* theta-Al2O3, (001) plane strained biaxially by -1%: rigid-ion Morse (force field) E_strain 1.679 meV atom⁻¹, ⟨σ_∥⟩ (tension positive) -3.034 GPa
* Mn2PCl (space group #156), spin-restricted: r2SCAN density of states within about 0.2 eV of the Fermi energy 0.888 states/eV per atom, mean carrier speed at the Fermi energy 1.868 10⁵ m/s
* ZrMo2S6, ultrathin sheet, with the lattice vectors of ZrSn2S6: PBEsol average distance from each atom to its closest neighbor 2.462 Å, thickness between the outermost atoms 3.093 Å, avg. NN distance at the Mo site (6 neighbors) 2.490 Å
* Ga2Al3P3As2 (space group R3m), -0.75% biaxial strain in the (0001) plane: PBEsol+D3 hole effective mass m_h* harmonically averaged over directions 0.236 mₑ
* KScHf2O6 (space group #38): revPBE formation energy per atom -2.98 eV atom⁻¹
* LiMgBO3 (space group #15): PBEsol computed E_g 4.61 eV
* Hf2ZrNbO8 (space group #38), uniaxially strained by -0.75% along [100]: PET-OMat-S (machine-learned potential) E_strain 0.478 meV atom⁻¹, tension-positive uniaxial stress -1.767 GPa
* Al3P2As (space group #156), uniaxially strained by -1% along [0001]: TPSS V/N 21.4 Å^3/atom